Crystal; Space group; System; Theory; V/N [Å³ per atom]
GeO4Sn; Pmmm, no. 47; +4.5% uniaxial strain parallel to [100]; LDA; 10.6
Br2Cd2Cl4KRb; I4/mmm, no. 139; -; MS2; 29.6